{"formula": "MgGeP2", "sg": "I-42d", "case": "Ge 3d core level, reference: germanium, in space group 227", "xc": "DFT-r2SCAN", "binding energy EB (E_VBM = 0) [eV]": 29.41, "shift in binding energy [eV]": 0.05, "initial-state component of the XPS chemical shift [eV]": -0.19, "core-level shift due to final-state effects [eV]": 0.24}
{"formula": "Al2Mo3O12", "sg": "Pbcn", "case": "O 1s core level, reference: IrO2, in space group 136", "xc": "DFT-r2SCAN", "binding energy EB (E_VBM = 0) [eV]": 528.43, "shift in binding energy [eV]": -1.57, "initial-state component of the XPS chemical shift [eV]": -3.36, "core-level shift due to final-state effects [eV]": 1.79}
{"formula": "Zn2SnSiAs4", "sg": "I-4", "case": "Zn 2p3/2 core level", "xc": "DFT-HSE06", "binding energy EB (E_VBM = 0) [eV]": 1018.50}
{"formula": "MgCd7Te8", "sg": "F-43m", "case": "Mg 2p core level, reference: magnesium, in space group 194", "xc": "DFT-r2SCAN", "binding energy EB (E_VBM = 0) [eV]": 49.89, "shift in binding energy [eV]": 0.39, "initial-state component of the XPS chemical shift [eV]": -0.52, "core-level shift due to final-state effects [eV]": 0.91}
{"formula": "InAl3N4", "sg": "Cm", "case": "Al 2p core level, reference: aluminium, in space group 225", "xc": "DFT-r2SCAN", "binding energy EB (E_VBM = 0) [eV]": 71.94, "shift in binding energy [eV]": -0.76, "initial-state component of the XPS chemical shift [eV]": -2.51, "core-level shift due to final-state effects [eV]": 1.74}
{"formula": "CuAu-ordered In0.5Ga0.5P", "sg": "P-4m2", "case": "Ga 2p core-level photoemission, reference: gallium, in space group 64", "xc": "DFT-r2SCAN", "binding energy EB (E_VBM = 0) [eV]": 1116.59, "shift in binding energy [eV]": 0.19, "initial-state component of the XPS chemical shift [eV]": -0.48, "core-level shift due to final-state effects [eV]": 0.67}
{"formula": "Cs4SnO4", "sg": "P2_1/c", "case": "Cs 3d5/2 core-level photoemission", "xc": "DFT-HSE06", "binding energy EB (E_VBM = 0) [eV]": 719.04}
{"formula": "W7MoSe16", "sg": "P-6m2", "case": "Mo 3d5/2 core level", "xc": "DFT-HSE06", "binding energy EB (E_VBM = 0) [eV]": 227.11}